Within DFT (r2SCAN), the (112) surface of LaNi2As2 (P4/nmm) (no spin) is found to have a surface energy of 0.99 J/m².

CuInS₄Sn thiospinel (No. 74) was studied in r2SCAN+rVV10, where its formation energy equals -0.61 eV per atom.

Within DFT (r2SCAN), AlP₃Pt₇Sr₂ (No. 119) is found to have a volume of 17.4 Å³ per atom.

Within DFT (r2SCAN), the (201̄) facet of Ba₂Rh₂Sn (No. 15) is found to have a surface energy of 0.64 J/m².

Within DFT (PBEsol), Rh2Pd13 (P-1) is found to have a density of 12.21 g/cm³, an energy above competing phases of 34 meV/atom and a states at Fermi level of 2.17 per eV per atom.

Within r2SCAN+rVV10, Sr3Ir (Pnma) is found to have a bulk modulus of 27 GPa.

Ca₃MoO₆ (No. 148) was studied in DFT (r2SCAN), where its formation energy equals -2.94 eV per atom.

Within r2SCAN+U, the (010) facet of CaNiO₆Si₂ (No. 15) is found to have a surface energy of 1.08 J/m².

Within DFT (r2SCAN), the (201) surface of Ca3MgTe4 (Cmmm) is found to have an ionization potential of 4.97 eV.

Within r2SCAN+U, Ba₈Mn₈O₂₁ (No. 6) is found to have a shear modulus of 63 GPa and a Young's modulus of 158 GPa.

Within r2SCAN+rVV10, the (001) surface of Cu2CdGeTe4 (I-42m) is found to have an ionization potential of 4.83 eV.

In₂S₄Sc (No. 12) was studied in HSE06 with spin-orbit coupling, where its excess of the least direct gap over the band gap by HSE06 with spin-orbit coupling equals 0.24 eV and its narrowing of HSE06's band gap by spin-orbit coupling equals 0.00 eV.